Relaxed structures from a DFT study of interstitial H near the interface of Al2O3 on In-terminated InP(001)

They can include metastable forms and reference structures, such as a clean host or a free molecule. Learned potentials proposed many of the starting structures, and made any amorphous part.

A periodic cell (Al58H3In56O98P48, charge -1), relaxed in r2SCAN:
263
Lattice="11.8136 0 0 0 11.8136 0 0.3338 0.4991 31.6408" pbc="T T T"
In 0.56 0.098 0.104
O 7.922 10.839 0.097
In 11.423 6.289 0.174
In 2.712 3.515 0.379
In 6.036 11.734 0.465
In 8.893 9.199 1.001
In 2.964 9.002 1.052
H 9.385 4.008 1.335
P 7.359 1.829 1.563
P 4.345 5.077 1.606
P 1.479 1.789 1.835
P 10.619 10.825 1.839
P 1.243 7.45 1.891
P 7.152 7.647 1.877
P 10.308 4.865 1.984
P 4.482 10.654 2.103
In 5.803 3.499 2.953
In 8.914 0.379 3.137
In 11.8 3.225 3.305
In 11.828 9.203 3.341
In 2.941 0.429 3.393
In 2.874 6.085 3.352
In 8.706 6.336 3.362
In 5.988 9.137 3.518
P 4.536 1.926 4.684
P 7.295 4.71 4.723
P 10.275 1.812 4.775
P 4.329 7.679 4.82
P 10.315 7.734 4.806
P 1.519 10.657 4.824
P 7.469 10.772 4.788
P 1.404 4.683 4.868
In 11.788 0.322 6.215
In 5.934 0.405 6.203
In 2.992 3.254 6.235
In 8.801 3.293 6.221
In 5.859 6.205 6.217
In 11.771 6.234 6.268
In 2.96 9.187 6.313
In 8.869 9.234 6.258
P 1.489 1.777 7.703
P 4.429 4.734 7.746
P 10.294 4.742 7.729
P 7.37 7.704 7.683
P 4.47 10.703 7.71
P 7.386 1.819 7.764
P 1.46 7.699 7.753
P 10.353 10.67 7.752
In 2.957 0.311 9.186
In 8.87 0.324 9.2
In 5.911 3.287 9.219
In 11.815 3.26 9.156
In 2.95 6.213 9.185
In 8.84 6.242 9.175
In 5.914 9.183 9.164
In 11.806 9.174 9.21
P 4.434 1.789 10.675
P 10.372 1.778 10.677
P 1.462 4.746 10.656
P 7.401 4.765 10.686
P 4.46 7.669 10.655
P 10.345 7.674 10.683
P 7.404 10.629 10.665
P 1.474 10.651 10.677
In 5.949 0.324 12.113
In 2.943 3.274 12.106
In 8.905 3.284 12.11
In 2.934 9.117 12.075
In 8.868 9.144 12.136
In 11.819 0.29 12.178
In 5.94 6.225 12.169
In 11.817 6.196 12.164
P 4.441 10.589 13.486
P 1.471 1.833 13.612
P 7.44 1.817 13.578
P 4.448 4.708 13.6
P 1.489 7.684 13.638
P 10.317 10.604 13.643
P 10.375 4.694 13.663
P 7.471 7.641 13.672
In 3.007 0.291 14.906
In 5.962 9.22 14.975
In 8.89 0.354 15.082
In 5.916 3.22 15.068
In 2.969 6.162 15.058
In 11.738 9.067 15.123
In 11.816 3.234 15.195
In 8.925 6.118 15.188
P 4.629 1.495 16.442
P 4.595 7.618 16.439
P 1.396 10.768 16.368
P 7.269 10.799 16.48
P 7.408 4.595 16.647
P 1.554 4.724 16.607
P 10.388 1.684 16.683
P 10.484 7.475 16.751
In 2.956 9.147 17.435
In 8.805 9.14 17.534
In 3.036 2.95 17.648
In 6.295 6.452 17.955
In 0.309 0.433 18.179
In 8.82 3.018 18.189
In 6.036 0.359 18.447
O 1.497 7.952 18.353
In 0.465 6.17 18.47
O 7.287 8.117 18.592
O 1.507 2.017 18.77
O 7.778 1.397 19.142
O 4.44 3.287 19.147
H 9.572 4.102 19.311
O 2.66 10.151 19.309
O 8.608 10.237 19.366
O 4.307 0.657 19.749
O 3.359 5.952 19.657
Al 1.309 8.993 19.742
O 5.614 10.222 19.818
O 0.691 4.572 19.904
Al 7.123 9.288 19.921
Al 4.587 4.792 19.989
O 6.055 5.804 19.952
O 11.409 9.319 19.983
O 11.533 11.764 20.107
Al 1.103 2.893 20.23
Al 10.091 10.64 20.323
Al 3.967 10.821 20.321
O 11.719 6.917 20.617
Al 4.362 2.201 20.736
Al 7.943 1.383 20.952
O 11.387 2.441 20.988
O 6.232 2.139 21.12
Al 3.062 6.77 21.132
O 2.256 8.297 21.085
O 2.578 2.891 21.216
O 9.508 0.424 21.336
Al 0.424 5.464 21.39
O 7.138 8.206 21.374
Al 6.177 6.686 21.524
Al 10.951 8.314 21.485
O 4.73 3.977 21.577
O 9.552 9.527 21.605
O 8.51 3.024 21.695
Al 11.35 0.78 21.809
O 3.177 10.604 21.988
Al 10.237 3.228 22.124
Al 6.675 3.63 22.123
O 2.09 5.611 22.128
O 4.515 6.863 22.126
O 7.276 11.904 22.123
O 4.254 1.132 22.335
O 10.903 4.854 22.389
O 1.23 0.857 22.536
O 6.884 5.398 22.529
Al 3.043 4.028 22.578
O 9.845 7.355 22.605
Al 2.152 9.212 22.621
Al 8.451 8.532 22.664
O 0.33 9.024 22.662
Al 5.928 1.018 22.807
Al 8.924 11.466 22.999
Al 2.842 12.086 22.995
O 10.821 11.424 23.213
O 10.948 2.235 23.418
O 6.476 2.619 23.57
Al 10.215 5.996 23.632
O 1.58 3.674 23.738
O 2.872 8.057 23.778
O 8.512 9.936 23.85
Al 1.017 1.987 23.941
O 4.119 4.68 23.872
Al 3.79 6.503 23.968
O 7.59 7.653 23.998
Al 11.758 10.182 23.972
O 8.776 1.059 24.151
Al 7.164 5.974 24.228
O 1.775 10.285 24.236
O 8.895 5.128 24.371
O 2.773 1.181 24.54
O 11.698 6.313 24.572
O 6.102 12.19 24.581
Al 7.275 1.678 24.814
Al 1.158 5.054 24.847
O 5.306 6.786 24.823
Al 10.259 1.554 25.08
Al 2.388 8.918 25.253
Al 8.144 8.898 25.271
O 12.045 1.324 25.37
Al 5.013 4.477 25.384
O 6.754 4.686 25.374
O 2.581 5.919 25.363
O 10.979 9.505 25.391
O 6.329 9.512 25.543
O 9.446 7.527 25.704
Al 8.508 4.065 25.798
O 10.203 3.243 25.94
Al 11.363 7.709 25.861
Al 5.393 8.107 26.025
Al 3.687 1.334 26.062
O 4.621 2.886 26.126
Al 6.053 11.174 26.054
O 7.819 2.446 26.251
O 1.041 4.207 26.412
O 1.23 8.271 26.386
O 3.72 8.669 26.358
O 9.704 12.2 26.483
O 4.544 11.743 26.74
Al 0.775 0.877 26.945
O 8.556 9.657 26.869
Al 10.243 10.434 26.865
O 4.476 5.264 26.983
Al 2.605 5.028 27.136
Al 11.431 3.508 27.208
O 11.1 6.484 27.187
Al 9.34 6.608 27.2
O 6.555 7.399 27.191
O 12.07 11.084 27.208
O 2.388 1.38 27.297
O 8.671 4.997 27.299
O 6.919 12.019 27.397
Al 8.401 1.198 27.588
Al 2.606 8.006 27.761
Al 4.8 3.583 27.896
O 11.54 1.891 27.972
O 1.902 6.355 28.102
Al 7.604 8.792 28.238
O 3.056 3.73 28.346
Al 5.561 6.302 28.276
O 10.79 9.363 28.385
Al 5.36 12.086 28.547
O 4.867 2.01 28.635
O 6.16 4.591 28.591
Al 12.06 6.071 28.58
O 8.828 7.43 28.609
O 4.145 7.471 28.562
O 6.025 9.637 28.583
Al 7.894 4.285 28.724
Al 0.443 10.23 28.719
O 8.34 2.586 28.815
O 11.667 4.347 28.785
O 2.031 9.431 28.862
Al 3.04 1.876 28.954
O 9.252 12.115 29.057
O 3.664 11.883 29.342
Al 10.831 1.02 29.358
Al 5.182 8.486 29.6
Al 9.963 8.362 29.666
O 8.445 9.515 29.702
O 11.453 7.099 29.798
O 6.207 7.072 29.855
O 11.907 11.544 29.876
Al 3.022 10.44 30.01
Al 8.056 11.172 29.997
O 6.451 11.973 30.015
O 1.679 2.093 30.119
Al 0.512 3.439 30.2
O 8.569 4.801 30.25
O 10.886 2.317 30.623
O 4.181 9.313 30.746
H 4.112 3.176 30.901
In 8.847 2.905 30.996
O 1.137 4.735 31.214
O 10.277 8.412 31.428
O 2.158 10.801 31.486
In 7.117 6.034 31.559

A periodic cell (Al58H3In56O98P48, charge +1), relaxed in r2SCAN:
263
Lattice="11.8136 0 0 0 11.8136 0 0.3338 0.4991 31.6408" pbc="T T T"
In 6.453 5.736 0.009
In 0.539 0.101 0.099
In 11.496 6.275 0.101
O 7.879 10.82 0.117
In 2.717 3.352 0.221
In 6.022 11.759 0.486
In 8.931 9.199 0.909
In 2.962 9.053 1.017
P 4.491 4.79 1.523
P 7.42 1.785 1.613
P 1.56 1.711 1.816
P 1.349 7.395 1.813
P 7.293 7.497 1.781
P 10.657 10.758 1.831
P 10.449 4.84 1.982
P 4.529 10.606 2.105
H 11.363 5.649 2.716
In 8.975 0.297 3.15
In 5.876 3.308 3.088
In 3.031 6.062 3.235
In 0.037 3.07 3.293
In 0.051 9.095 3.314
In 2.97 0.337 3.42
In 8.769 6.178 3.379
In 5.974 8.975 3.423
P 4.566 1.797 4.723
P 1.548 4.596 4.721
P 7.511 10.591 4.673
P 10.321 1.718 4.784
P 7.337 4.62 4.754
P 4.398 7.566 4.8
P 10.355 7.634 4.772
P 1.541 10.555 4.798
In 6.006 0.237 6.174
In 11.837 0.226 6.231
In 3.036 3.191 6.242
In 0.067 6.123 6.187
In 8.926 9.139 6.245
In 8.864 3.204 6.25
In 5.919 6.117 6.263
In 2.996 9.1 6.291
P 1.533 1.705 7.678
P 7.428 1.698 7.718
P 4.468 4.655 7.745
P 10.386 4.672 7.678
P 1.507 7.602 7.707
P 7.424 7.635 7.674
P 4.513 10.596 7.681
P 10.386 10.583 7.733
In 3.008 0.234 9.169
In 8.913 0.241 9.207
In 5.958 3.181 9.2
In 11.862 3.183 9.159
In 2.989 6.141 9.192
In 8.916 6.163 9.153
In 5.957 9.101 9.177
In 11.851 9.082 9.189
P 1.496 4.679 10.646
P 7.449 4.686 10.633
P 4.493 7.599 10.646
P 1.511 10.578 10.637
P 4.469 1.713 10.655
P 10.406 1.71 10.66
P 10.388 7.603 10.664
P 7.436 10.561 10.657
In 5.982 0.259 12.118
In 2.981 3.207 12.102
In 8.937 3.221 12.105
In 5.987 6.145 12.148
In 2.967 9.059 12.073
In 8.905 9.075 12.131
In 11.86 0.221 12.165
In 11.854 6.132 12.169
P 4.464 10.537 13.479
P 1.497 1.776 13.596
P 7.463 1.767 13.568
P 4.482 4.652 13.583
P 1.515 7.634 13.628
P 10.348 10.549 13.622
P 10.397 4.64 13.65
P 7.494 7.58 13.651
In 3.032 0.243 14.906
In 3.003 6.114 15.05
In 5.99 9.166 14.971
In 8.915 0.297 15.07
In 5.941 3.172 15.074
In 11.764 9.022 15.123
In 11.838 3.182 15.189
In 8.949 6.071 15.183
P 4.634 1.464 16.449
P 4.61 7.58 16.439
P 1.413 10.733 16.363
P 7.28 10.765 16.466
P 7.425 4.564 16.644
P 1.568 4.69 16.592
P 10.399 1.639 16.671
P 10.49 7.444 16.745
In 2.973 9.117 17.443
In 8.816 9.116 17.54
In 3.04 2.922 17.658
In 6.319 6.426 17.957
In 0.329 0.41 18.176
In 8.83 2.979 18.178
O 1.488 7.945 18.348
In 0.476 6.154 18.449
In 6.029 0.341 18.453
O 7.289 8.103 18.596
O 1.493 2.015 18.782
O 7.749 1.399 19.159
O 4.429 3.297 19.157
H 9.59 4.046 19.309
O 2.643 10.155 19.298
O 8.586 10.243 19.358
O 3.336 5.966 19.658
Al 1.283 8.995 19.729
O 4.297 0.672 19.767
O 5.597 10.234 19.799
O 0.665 4.583 19.905
Al 7.105 9.29 19.908
Al 4.567 4.809 19.989
O 6.041 5.814 19.963
O 11.383 9.334 19.964
O 11.507 11.778 20.104
Al 1.085 2.905 20.234
Al 10.063 10.653 20.314
Al 3.944 10.834 20.314
O 11.704 6.942 20.62
Al 4.345 2.219 20.747
Al 7.916 1.414 20.966
O 11.375 2.458 21.017
Al 3.039 6.792 21.127
O 2.235 8.32 21.08
O 6.21 2.171 21.15
O 2.559 2.914 21.221
O 9.483 0.452 21.343
Al 0.4 5.487 21.386
O 7.116 8.233 21.379
Al 6.157 6.71 21.526
Al 10.928 8.334 21.478
O 4.71 4.011 21.586
O 9.539 9.549 21.604
O 8.486 3.056 21.712
Al 11.334 0.782 21.782
O 3.148 10.641 21.982
Al 10.215 3.252 22.133
Al 6.655 3.672 22.133
O 2.066 5.637 22.132
O 4.492 6.891 22.126
O 7.259 11.961 22.171
O 4.231 1.173 22.365
O 10.875 4.884 22.391
O 1.197 0.891 22.551
Al 3.026 4.058 22.575
O 6.871 5.439 22.554
O 9.815 7.385 22.615
Al 2.127 9.246 22.605
Al 8.429 8.574 22.665
O 0.305 9.065 22.653
Al 5.906 1.078 22.835
Al 8.902 11.533 23.022
Al 2.813 12.118 23.003
O 10.796 11.483 23.227
O 10.913 2.32 23.473
O 6.452 2.687 23.603
Al 10.187 6.019 23.625
O 1.565 3.71 23.746
O 2.85 8.098 23.771
Al 0.971 2.035 23.939
O 4.097 4.724 23.872
Al 3.774 6.547 23.949
O 8.499 9.989 23.852
O 7.567 7.711 24.017
Al 11.734 10.225 23.955
O 8.752 1.113 24.207
Al 7.15 6.028 24.246
O 1.747 10.326 24.23
O 8.877 5.199 24.449
O 6.079 0.452 24.631
O 2.743 1.198 24.561
O 11.664 6.362 24.57
Al 7.252 1.755 24.85
Al 1.129 5.103 24.826
O 5.284 6.838 24.825
Al 10.232 1.635 25.11
Al 2.36 8.96 25.237
Al 8.13 8.963 25.271
O 12.016 1.418 25.404
Al 4.991 4.515 25.37
O 6.728 4.756 25.421
O 2.55 5.964 25.355
O 10.955 9.561 25.386
O 6.322 9.577 25.576
O 9.404 7.606 25.744
Al 11.325 7.759 25.846
Al 8.458 4.141 25.885
O 10.139 3.305 26.013
Al 5.373 8.165 26.006
Al 3.674 1.365 26.059
O 4.587 2.936 26.133
Al 6.055 11.24 26.089
O 7.765 2.513 26.32
O 1.002 4.273 26.413
O 1.201 8.319 26.381
O 3.696 8.722 26.35
O 9.687 0.471 26.549
Al 10.235 10.5 26.847
O 4.545 11.799 26.786
O 8.545 9.736 26.878
Al 0.766 0.937 26.952
O 4.437 5.318 26.969
Al 2.572 5.08 27.099
Al 11.412 3.556 27.215
O 11.058 6.516 27.166
Al 9.301 6.659 27.214
O 6.502 7.466 27.232
O 12.051 11.147 27.206
O 2.382 1.418 27.31
O 8.595 5.067 27.422
O 6.914 12.083 27.457
Al 8.375 1.3 27.633
Al 2.573 8.065 27.733
Al 4.747 3.641 27.883
O 11.554 1.954 28.011
O 1.894 6.406 28.085
Al 5.469 6.356 28.242
Al 7.623 8.873 28.234
O 3.01 3.785 28.346
O 10.787 9.405 28.37
Al 12.053 6.109 28.522
O 4.85 2.082 28.642
O 6.049 4.675 28.641
O 4.11 7.546 28.565
O 8.799 7.476 28.64
O 6.065 9.704 28.634
Al 5.345 12.169 28.562
Al 0.429 10.285 28.704
O 11.625 4.405 28.796
O 2.017 9.492 28.848
O 8.32 2.756 28.928
Al 7.764 4.429 28.867
Al 3.024 1.924 28.951
O 9.196 12.255 29.131
Al 10.813 1.084 29.37
O 3.653 11.952 29.37
Al 9.986 8.398 29.645
Al 5.156 8.562 29.574
O 8.485 9.581 29.713
O 11.453 7.116 29.756
O 6.115 7.11 29.918
O 11.872 11.592 29.88
Al 3.005 10.494 29.989
Al 8.02 11.223 30.001
O 6.429 12.056 30.048
O 1.675 2.143 30.144
Al 0.493 3.478 30.176
O 10.859 2.394 30.638
O 8.087 4.877 30.586
O 4.177 9.383 30.729
H 4.196 3.065 30.808
In 8.803 2.904 31.036
O 1.19 4.742 31.195
O 10.328 8.401 31.402
O 2.128 10.812 31.469

A periodic cell (Al58H3In56O98P48, charge -1), relaxed in r2SCAN:
263
Lattice="11.8136 0 0 0 11.8136 0 0.3338 0.4991 31.6408" pbc="T T T"
In 6.456 5.732 0.004
In 0.505 0.135 0.091
O 7.895 10.865 0.109
In 8.991 3.088 0.153
In 2.783 3.302 0.225
In 11.485 6.418 0.158
In 6.038 0.059 0.394
In 8.943 9.268 0.939
In 2.956 9.105 1.023
P 4.517 4.772 1.538
P 7.357 1.8 1.637
P 10.312 4.738 1.625
P 1.581 1.701 1.835
P 7.33 7.511 1.756
P 1.366 7.431 1.852
P 10.673 10.791 1.909
P 4.573 10.656 2.046
In 8.888 0.271 3.143
In 0.087 3.294 3.099
In 5.891 3.291 3.145
In 3.075 6.082 3.227
In 8.859 6.111 3.255
In 2.971 0.295 3.44
In 5.991 8.998 3.378
In 0.104 9.13 3.377
H 9.022 3.139 3.456
P 9.888 2.29 4.274
P 1.579 4.619 4.709
P 7.328 4.715 4.738
P 10.373 7.592 4.728
P 7.524 10.558 4.713
P 4.548 1.789 4.752
P 4.417 7.608 4.787
P 1.552 10.577 4.87
In 11.626 0.484 5.936
In 6.013 0.237 6.174
In 0.085 6.126 6.169
In 5.917 6.171 6.243
In 3.004 3.156 6.274
In 8.801 3.305 6.306
In 3.008 9.115 6.284
In 8.98 9.108 6.263
P 1.521 1.638 7.669
P 7.462 1.679 7.729
P 4.491 4.654 7.722
P 10.434 4.667 7.706
P 1.534 7.59 7.71
P 7.451 7.623 7.695
P 4.541 10.588 7.703
P 10.479 10.592 7.671
In 0.111 3.139 9.146
In 3.024 0.25 9.155
In 8.982 0.176 9.157
In 5.973 3.172 9.183
In 3.013 6.122 9.179
In 8.951 6.157 9.164
In 5.992 9.099 9.181
In 11.855 9.085 9.158
P 7.469 4.672 10.634
P 4.514 7.59 10.647
P 1.534 10.566 10.632
P 4.506 1.705 10.671
P 10.424 1.69 10.65
P 1.522 4.667 10.656
P 10.423 7.593 10.683
P 7.473 10.56 10.665
In 11.882 0.208 12.146
In 6.019 0.255 12.117
In 3.01 3.197 12.096
In 8.96 3.2 12.089
In 6.007 6.136 12.138
In 2.983 9.053 12.06
In 8.932 9.064 12.126
In 11.878 6.116 12.17
P 4.487 10.528 13.478
P 1.518 1.765 13.596
P 7.492 1.761 13.585
P 4.503 4.646 13.591
P 1.537 7.627 13.636
P 10.37 10.541 13.629
P 10.413 4.623 13.655
P 7.512 7.571 13.655
In 3.05 12.043 14.9
In 6.004 9.154 14.968
In 8.939 0.285 15.074
In 5.961 3.166 15.072
In 3.019 6.107 15.05
In 11.784 9.015 15.123
In 11.856 3.167 15.183
In 8.964 6.059 15.178
P 4.645 1.462 16.45
P 4.623 7.574 16.45
P 1.429 10.728 16.373
P 7.292 10.756 16.469
P 1.575 4.688 16.595
P 10.419 1.629 16.68
P 7.438 4.56 16.651
P 10.501 7.437 16.75
In 2.981 9.106 17.451
In 8.826 9.11 17.545
In 3.043 2.918 17.65
In 6.33 6.42 17.965
In 0.34 0.402 18.189
In 8.848 2.975 18.175
In 6.036 0.338 18.448
O 1.494 7.938 18.36
In 0.474 6.15 18.454
O 7.302 8.097 18.607
O 1.504 2.011 18.787
O 7.764 1.391 19.146
O 4.422 3.299 19.157
H 9.605 4.049 19.302
O 2.652 10.142 19.309
O 8.599 10.237 19.363
O 3.337 5.968 19.669
Al 1.289 8.988 19.74
O 4.296 0.663 19.756
O 5.604 10.226 19.807
O 0.668 4.58 19.91
Al 7.116 9.287 19.917
Al 4.564 4.807 19.996
O 6.04 5.81 19.97
O 11.39 9.326 19.979
O 11.524 11.77 20.117
Al 1.087 2.901 20.237
Al 10.075 10.649 20.326
Al 3.951 10.829 20.322
O 11.698 6.932 20.628
Al 4.343 2.214 20.741
Al 7.923 1.404 20.954
O 11.372 2.454 21.002
O 6.212 2.162 21.122
Al 3.039 6.786 21.143
O 2.23 8.311 21.096
O 2.558 2.912 21.229
O 9.49 0.441 21.334
Al 0.397 5.478 21.396
O 7.118 8.223 21.383
Al 6.155 6.704 21.539
Al 10.929 8.323 21.493
O 4.711 4 21.587
O 9.536 9.535 21.607
O 8.489 3.047 21.697
Al 11.335 0.788 21.804
O 3.15 10.627 21.989
Al 10.215 3.242 22.13
Al 6.648 3.661 22.122
O 2.063 5.628 22.135
O 4.492 6.891 22.138
O 7.258 11.935 22.13
O 4.231 1.154 22.34
O 10.872 4.873 22.399
O 1.202 0.886 22.549
Al 3.019 4.054 22.591
O 6.868 5.426 22.553
O 9.82 7.372 22.627
Al 2.121 9.237 22.623
Al 8.43 8.556 22.675
O 0.301 9.046 22.671
Al 5.907 1.051 22.805
Al 8.905 11.506 23.008
Al 2.815 12.111 22.999
O 10.799 11.453 23.214
O 10.926 2.282 23.444
O 6.441 2.66 23.57
Al 10.186 6.006 23.648
O 1.56 3.705 23.763
O 2.837 8.084 23.788
O 4.097 4.723 23.876
O 8.492 9.971 23.854
Al 0.987 2.018 23.959
Al 3.765 6.54 23.98
O 7.563 7.69 24.015
Al 11.727 10.209 23.976
O 8.759 1.105 24.149
O 1.743 10.318 24.234
Al 7.156 6.007 24.251
O 8.867 5.179 24.445
O 2.741 1.209 24.543
O 6.088 0.414 24.572
O 11.662 6.34 24.594
Al 7.257 1.725 24.801
Al 1.124 5.082 24.873
O 5.267 6.834 24.853
Al 10.227 1.628 25.1
Al 8.122 8.943 25.283
Al 2.351 8.957 25.255
O 12.014 1.409 25.412
Al 4.98 4.519 25.39
O 6.717 4.747 25.42
O 2.557 5.938 25.386
O 10.946 9.55 25.405
O 6.31 9.55 25.565
O 9.397 7.577 25.753
Al 8.451 4.121 25.901
Al 11.313 7.748 25.876
O 10.152 3.312 25.979
Al 6.037 11.224 26.043
Al 3.647 1.367 26.062
O 4.569 2.931 26.127
Al 5.359 8.154 26.051
O 7.763 2.49 26.243
O 1.193 8.299 26.384
O 3.681 8.73 26.367
O 9.682 0.457 26.482
O 0.995 4.256 26.453
O 4.519 11.778 26.728
O 8.535 9.721 26.88
Al 10.221 10.512 26.875
Al 0.714 0.961 26.997
O 4.455 5.298 27.003
Al 2.576 5.063 27.152
O 11.052 6.512 27.197
Al 9.286 6.636 27.24
O 6.519 7.44 27.235
O 12.035 11.157 27.23
O 2.354 1.419 27.306
Al 11.364 3.578 27.251
O 8.6 5.043 27.439
O 6.896 12.072 27.385
Al 8.379 1.281 27.592
Al 2.553 8.063 27.754
Al 4.779 3.613 27.895
O 11.499 1.978 28.042
O 1.881 6.403 28.111
Al 7.604 8.862 28.238
Al 5.517 6.31 28.264
O 3.04 3.767 28.372
O 10.764 9.432 28.393
O 4.112 7.517 28.542
Al 5.351 12.114 28.52
O 4.857 2.032 28.607
O 6.117 4.609 28.642
Al 12.041 6.12 28.57
O 8.8 7.483 28.648
O 6.015 9.678 28.578
O 8.516 2.673 28.752
O 11.642 4.415 28.83
Al 0.373 10.354 28.769
Al 3.039 1.887 28.943
Al 7.848 4.253 28.913
O 1.96 9.499 28.861
O 9.197 12.127 29.032
O 3.654 11.912 29.328
Al 10.651 1.213 29.431
Al 5.132 8.545 29.559
Al 9.963 8.428 29.657
O 8.417 9.55 29.736
O 11.421 7.127 29.791
O 6.101 7.095 29.913
O 11.775 11.692 29.902
Al 2.985 10.48 29.982
Al 8.037 11.219 30.003
O 6.424 11.995 29.994
O 1.714 2.119 30.137
Al 0.566 3.482 30.186
O 8.11 4.858 30.598
O 10.9 2.478 30.73
O 4.144 9.356 30.715
H 4.285 2.96 30.867
O 1.31 4.717 31.184
O 10.393 8.56 31.385
O 2.098 10.83 31.447
